We ran r2SCAN on ordered MgTe0.25S0.75 (#8) and found that its atomic volume is 25.0 Å3/atom. When In4AlAs5 (I-4) is calculated with r2SCAN, the atomic volume is 27.2 Å3/atom.